First-principles data

We ran PBEsol on Co2SiGe [P4/mmm] (-1% uniaxial strain along [110]) and found that its volume is 11.3 Å³ per atom.
We ran GFN1-xTB (tight binding) on Ga3AlP3As [Cm] (-1.5% uniaxial strain along [010]) and found that its volume is 22.3 Å³ per atom.
When Fe3ErBC2 [P63/mmc] is calculated with PBE, the volume is 11.0 Å³ per atom.
When GaAl3O6 [R-3] (+2% biaxial strain in the (0001) plane, other dimensions held) is calculated with PBEsol, the nearest-neighbor distance averaged over all atoms is 1.897 angstrom, the shortest Al–neighbor distance in the first coordination shell is 1.881 angstrom and the longest Al–neighbour distance in the first coordination sphere is 2.016 angstrom.